Computed values

r²SCAN run on Sr2SiSe4 (space group P21) finished: electronic contribution to the dielectric constant = 5.07
r²SCAN run on KGe2N3 (space group Cmc2_1) finished: electronic contribution to the dielectric constant = 4.89, minimum optical phonon frequency at q = 0 = 139 1/cm, ω_max(Γ) with LO–TO splitting = 1067 1/cm